| Compound | Symmetry | System | Functional | Remark | Result |
|---|---|---|---|---|---|
| gas-phase reaction Rh(iPr-amd)(cod) + H2 → RhH(cod) + HiPr-amd | - | cod: 1,5-cyclooctadiene, iPr-amd: N,N'-diisopropylacetamidinato | r2SCAN-D4//PBE0-D3(BJ) | not checked against measurements | reaction enthalpy at 298 K 139.2 kJ/mol |
| wurtzite-phase ZnO(0001) hydroxylated to a coverage of 5.6 bridge-bonded OH per nm² | - | reaction O-H* + RuO4 → O-RuO3(OH)*, supercell area of 1.08 nm² | HSE06-D3(BJ)//r2SCAN+rVV10 | not checked against measurements; other bonds change too; the polar slab has an unscreened field | reaction energy (from the separated reactants to the adsorbed products, with the surface annealed) -0.90 eV |
| a-SiO$_{2}$ with an OH site density of 4.1 sites/nm² | - | reaction O-[C5H13O2Si]* + Hf(NMe2)4 → O-Hf(NMe2)3* + [C5H13O2Si]NMe2 (Hf(NMe2)4 = tetrakis(dimethylamido)hafnium) at a full inhibitor layer of trimethoxy(propyl)silane (bound by Si(nPr)(OMe)3 + H* → SiC5H13O2* + CH4O; 2.8 per nm²), supercell area of 1.45 nm² | r2SCAN+rVV10 | one patch of a glass that a learned potential made; the slab has a lower form | Bader charge of the reacting O atom at the transition state -1.60 e; Bader charge of the reacting Si atom at the transition state 3.17 e; Bader charge of the reacting Hf atom at the transition state 2.50 e; Bader charge of the reacting N atom at the transition state -1.50 e |
| V_Ga–H complex near the a-Al$_{2}$O$_{3}$/a-InGa$_{3}$Zn$_{2}$O$_{8}$ interface | - | 2.2 Å into the a-InGa$_{3}$Zn$_{2}$O$_{8}$ from interface 1 | TASK | one site in one model; the glass itself may hold the carrier; the defect moves or rebonds away from this site; includes a wider rearrangement of the stack; the same calculation in HSE06 missed its lab check | transition level above valence band of amorphous InGa3Zn2O8 (0/-2) 0.39 eV |
| isolated W atom adsorbed at the B-type ledge of Rh(111) (triangular microfacet geometry) | - | - | GGA-PBEsol | the same calculation in r2SCAN+rVV10 missed its lab check on barriers; the adatom is metastable, as it's lower once it enters or rearranges the surface | hopping barrier on the upper terrace 0.449 eV; hopping barrier along the step's foot 0.655 eV; barrier for descending the step by a hop, from its upper edge 0.950 eV; Ehrlich-Schwoebel barrier by a hop (descent saddle less terrace saddle) 0.991 eV; barrier for descending the step by exchange, from its upper edge 0.062 eV; Ehrlich-Schwoebel barrier by exchange (descent saddle less terrace saddle) 0.102 eV |
| low-density amorphous InGaZnO$_{4}$ (5.24 g/cm³) | - | Ga atom (bonded to 5 O; 3.73 Å from the defect) at interstitial H (charge +1; as a hydroxyl; nearest metals Ga at 2.4 Å, Ga at 2.5 Å, Ga at 2.5 Å, Ga at 2.6 Å and Zn at 2.8 Å) | r²SCAN | not checked against measurements; a learned potential made the glass; without the cell's charged background, about 0.2 eV higher per unit of positive charge; with the core hole its sign may differ | initial-state Ga 1s binding-energy shift (relative to its element's mean in the defect-free film) 0.16 eV; initial-state Ga 1s binding-energy shift (relative to the same atom without the defect) 0.06 eV |
| m-HfO$_{2}$ (P21/c) | - | on a (001) polar-phase template at -1% epitaxial strain, each phase in its own minimum-energy orientation | r2SCAN+rVV10 | not checked against measurements | calculated band gap 4.68 eV |
| substitutional F atom in the top layer of Ru(0001) | - | F displaced from the lattice site after relaxation | BEEF-vdW on rescaled rev-vdW-DF2 geometries | the same calculation in rev-vdW-DF2 missed its lab check on pure metals | substitution energy (F taken from gaseous HF minus ½ H2, Ru returned to solid Ru) 0.69 eV; segregation energy (from the like site 4.2 Å deep, negative if this site is favored) -3.58 eV |
| L12 LaSn3 | Pm-3m | r2SCAN structure | LAK | - | ballistic conductance per area (across the (001) plane) 0.809 ×10¹⁵ S/m²; ballistic conductance per area (across the (110) plane) 0.786 ×10¹⁵ S/m²; ballistic conductance per area (across the (111) plane) 0.781 ×10¹⁵ S/m² |
| Hf$_{0.75}$Zr$_{0.25}$O$_{2}$ in the tetragonal P42/nmc structure with Ga replacing 6.25% of the cations, charge-balanced by vacancies on 1.56% of the O sites | - | fully relaxed, single Hf$_{23}$Zr$_{7}$Ga$_{2}$O$_{63}$ SQS | r2SCAN+rVV10 | not checked against measurements; the tetragonal cell is distorted, and is tetragonal only on average | shortest edge of the pseudocubic cell 5.054 Å; middle edge of the pseudocubic cell 5.065 Å; longest edge of the pseudocubic cell 5.169 Å |
| the aqueous cleavage of the Si-Si bond of SiH2-Si on an edge of a ten-atom cage cut from silicon and capped with H, as on a (100) face (a cluster model of silicon) by OH⁻ | - | 3 further explicit waters, etchant at 1 mol/L, associative path | r2SCAN-D4/SMD//B3LYP-D4 | this method missed its lab check | Gibbs energy of the reactant complex relative to the separated reactants (25 °C) 28.5 kJ/mol; Gibbs energy of the first transition state relative to the separated reactants (Si-O forms, 25 °C) 52.5 kJ/mol; Gibbs energy of the first intermediate relative to the separated reactants (adduct, 25 °C) 28.9 kJ/mol; Gibbs energy of the second transition state relative to the separated reactants (Si-Si breaks, 25 °C) 46.9 kJ/mol; Gibbs energy of the second intermediate relative to the separated reactants (with the bond broken and a new group on the center, 25 °C) 20.9 kJ/mol; Gibbs energy of the third transition state relative to the separated reactants (H transfer, 25 °C) 19.0 kJ/mol |
| GaN (000$\bar{1}$) face covered with adsorbed hydrogen | - | reaction Al(CH3)3(g) + H* → Al(CH3)2* + CH4(g) (exchange with a surface group; the molecule's C atom bonds to the surface group's H atom, and the rest of the molecule stays on the surface) at a surface N atom, 3/4 ML H, 1.05 nm² supercell | rev-vdW-DF2//r2SCAN+rVV10 | not checked against measurements | adsorption energy before reaction (negative if bound) -2.05 eV; reaction energy (from the separated reactants to the separated products) -1.57 eV; reaction energy (from the separated reactants to the adsorbed products, before desorption) -1.76 eV; desorption energy of the gaseous product 0.18 eV |
| interstitial N at the Σ5 (210)[001] symmetric tilt grain boundary in CsCl-type NiAl | - | 5.45 solute atoms per nm² | LAK + Landauer transport | the same calculation in r2SCAN missed its lab check on pure metals' clean boundaries; the solute changed the boundary's structure; may not be converged | specific resistance added to the clean boundary's 1.06 fΩ m²; specific resistance 1.91 fΩ m²; mean electron reflection probability 66.0 %; Landauer conductance per area 0.3447 ×10¹⁵ S/m² |
| reaction OsO$_{2}$Cl(g) + e⁻ → OsO$_{2}$⁺(g) + Cl⁻(g) + e⁻ | - | - | ωB97M-V//ωB97X-D3(BJ) | not checked against measurements; spin-contaminated | thermochemical threshold energy at 0 K 10.50 eV |
| wurtzite ZnO with Mg on 25% of the cation sites, with the dopants filling adjacent basal planes in turn | - | stress-free, Zn36Mg12O48 cell, single domain | HSE | the same calculation in r2SCAN+rVV10 missed its lab check | piezoelectric constant d33 11.6 pm/V; piezoelectric constant d31 -5.3 pm/V; piezoelectric constant d15 -9.4 pm/V; piezoelectric constant d33,f of a clamped film (along c) 6.38 pm/V |
| Os | P6$_{3}$/mmc | freestanding 0.73-nm-diameter nanowire oriented along the [0001] direction, 13-atom repeat unit, axial transport at 300 K | RPBE on rescaled r2SCAN geometries | not checked against measurements; functionals differ widely on its moments | ballistic conductance (Fermi level shifted by -0.2 eV) 7.77 G₀; ballistic conductance (Fermi level shifted by -0.1 eV) 8.75 G₀; ballistic conductance (Fermi level shifted by +0.1 eV) 7.91 G₀; ballistic conductance (Fermi level shifted by +0.2 eV) 7.91 G₀ |